| Compound | Symmetry | System | Functional | Remark | Result |
|---|---|---|---|---|---|
| amorphous oxide with a metal composition of In:Ga:Zn = 5:1:3 | - | In atom (bonded to 4 O and 1 H; to 5 O without the defect; 1.96 Å from the defect) at an O vacancy holding one H (charge +1; as H on metal; the missing O was bonded to 3 In and 1 Zn; nearest metals In at 2.0 Å, In at 2.2 Å, Zn at 2.2 Å, In at 2.7 Å and In at 3.5 Å) | HSE06 on r2SCAN geometries | such values missed their lab check, which had only other elements; a learned potential made the glass; the sign means little, as η is near 1 | quadrupole coupling constant C_Q of ¹¹⁵In -210 MHz |
| protolytic elimination of HF from AlF3 + CH3OH to form Al(CH3O)F2 in the gas phase | - | - | collision-limit rate theory on PBE0-D3(BJ)//ωB97X-D3(BJ) | the same calculation in ωB97M-V missed its lab check on rates; no saddle was found, and the real rate may be far lower; the pair may be trapped as a complex | log10 of an upper limit on the rate constant (cm³ molecule⁻¹ s⁻¹) at 100 °C in the high-pressure limit -14.7; log10 of an upper limit on the rate constant (cm³ molecule⁻¹ s⁻¹) at 200 °C in the high-pressure limit -13.5; log10 of an upper limit on the rate constant (cm³ molecule⁻¹ s⁻¹) at 300 °C in the high-pressure limit -12.7; log10 of an upper limit on the rate constant (cm³ molecule⁻¹ s⁻¹) at 400 °C in the high-pressure limit -12.2 |
| arsenic-doped Si3Ge (P-4m2) with [As_Ge] = 1.5×10²¹ cm⁻³ (12.5% of that sublattice) | - | non-SOC calculation, ordered alloy host at its undoped r2SCAN lattice constants, periodic neutral impurity array | TASK on r2SCAN geometries | not checked against measurements; the sampled k-points may miss some valleys | Fermi level position above the CBM (pristine host, same electron density, compensating jellium) 0.622 eV |
| Cu (111), bare | - | pyrrole adsorbed, 0.88 nm² supercell, gas pressure 10 Pa | transition-state theory on r2SCAN+rVV10 | - | log10 θ_mol,eq (fractional, non-reactive) at 250 °C -3.8 |
| orthorhombic nickel monosilicide | Pnma | free-standing 1.17 nm thick (010) film, slab of 7 atomic layers, ordered N adlayer (3.5 atoms/nm²) on the top surface, 300 K, transport along [100] | RPBE on rescaled r2SCAN geometries | not checked against measurements | ballistic conductance per unit width at E − EF = -0.2 eV 6.85 G₀/nm; ballistic conductance per unit width at E − EF = -0.1 eV 6.73 G₀/nm; ballistic conductance per unit width at E − EF = +0.1 eV 7.20 G₀/nm; ballistic conductance per unit width at E − EF = +0.2 eV 7.78 G₀/nm |
| elementary step NH3* + F* → NH2* + HF* on Al/Co-terminated CoAl(110) | - | - | rev-vdW-DF2 | this method missed its lab check; a lower minimum lies just before the saddle | E_act vs. separately adsorbed reactants 1.09 eV |
| substitutional Co on the Si site at the Si-terminated CoSi2(111)/N-terminated WC-type TaN(0001) coincidence interface | - | interface area per antisite atom 0.86 nm², commensurate at 7:12 surface cells, 10.9° twist, TaN strains -2.2% / -2.2% | RPBE | the same calculation in r2SCAN missed its lab check; an idealized interface, with no sites tried inside the TaN; a lower structure may exist; the clean interface may be only metastable; the conductor would break within itself first; the fracture surfaces are metastable | antisite-induced change in W_sep per atom, Rice–Wang thermodynamic model, antisite on the CoSi2 fracture surface (negative if embrittling) -0.55 eV |
| a-InGaZnO4 cooled at a rate of 270 × 10¹² K/s | - | O atom (neighbours Ga at 1.86 Å (which has 4 O), Zn at 2.05 Å (5 O), Ga at 2.06 Å (3 O), In at 2.36 Å (5 O); 2.63 Å from the defect) at an O vacancy (charge 0; the missing O was bonded to 2 In, 1 Ga and 1 Zn; nearest metals Ga at 1.5 Å, Zn at 2.2 Å, In at 2.3 Å, In at 2.8 Å and Ga at 3.3 Å) | r2SCAN ΔSCF | not checked against measurements; a learned potential made the glass | ΔBE(O 1s) relative to the O mean in the defect-free film 0.01 eV |